Computed values

Calculations on ordered Rb0.5K0.5H (space group P4/mmm) with GGA-PBEsol yield a ρ of 2.177 g/cm³, a mean distance to the closest neighbouring atom of 2.889 Å, a mean nearest-neighbour (NN) distance of potassium for a coordination number of 6 of 2.890 Å and a mean nearest-neighbour (NN) distance of rubidium for a coordination number of 6 of 2.890 Å.
Calculations on B2 TiOs with GGA-PBE yield a formation energy from the elements of -0.72 eV atom⁻¹.
With GGA-PBEsol, we obtain for gamma-CuTi-type ZrAg (at 3 GPa) a unit cell dimension a of 3.422 Å, a lattice constant c of 6.466 Å, a ρ of 8.733 g/cm³, a mean distance to the closest neighbouring atom of 2.856 Å, a shortest Zr–neighbor distance in the first coordination shell of 2.883 Å and a distance from Zr to its farthest first-shell neighbor of 3.431 Å. In the lab, ZrAg (TiCu type (B11), P4/nmm) at ambient pressure shows a = 3.47 Å.
With rev-vdW-DF2, we obtain for silicon carbide (space group P-6m2) (-1.5% biaxial strain in the (0001) plane) a polycrystalline shear modulus in the Voigt-Reuss-Hill approximation of 58.07 GPa, an E_VRH of 147.6 GPa, a c11 of 570.4 GPa, a c12 of 220.6 GPa and a c13 of 8.66 GPa. When SiC (6H, P63mc) is measured, the Young's modulus is 470 GPa (single crystal, 298 K, indentation on basal plane; platelets with minor 4H, indentation elastic recovery). When unstrained SiC (α, P63mc) is measured, the shear modulus is 178 GPa (ceramic, 298 K, sintered).